- α-cobalt (P6$_{3}$/mmc, No. 194): Meep, on r2SCAN wire-grid extinction ratio at 193 nm 9.6 dB, wire-grid transmittance at 193 nm 22 %